Computed values

ZB GaAs, nitrogen–hydrogen complex (N_{As}–H_{i}), charge 0, C3v symmetry | PBEsol at r2SCAN's lattice | defect bond length d_H-N from a single-k-point calculation in the 64-site supercell 1.057 Å
aqueous HF2⁻ etching of the Si-O bond of Si(CH3)2-O in the ring cluster Si(CH3)2O(SiH2O)3 (model of a low-k organosilicate dielectric), 3 further explicit waters, etchant at 1 mol/L, associative path | ωB97M-V/SMD//B3LYP-D4 (remark: this method missed its lab check) | gas-phase electronic contribution to the activation free energy at 25 °C -34.2 kJ mol⁻¹ | implicit solvation contribution to the free energy barrier at 25 °C 38.4 kJ mol⁻¹ | zero-point correction to the Gibbs free energy barrier at 25 °C 9.6 kJ mol⁻¹ | ΔH_therm contribution to ΔG‡(25 °C) -0.8 kJ mol⁻¹ | entropic contribution (−TΔS‡) to the Gibbs free energy of activation at 25 °C 58.1 kJ mol⁻¹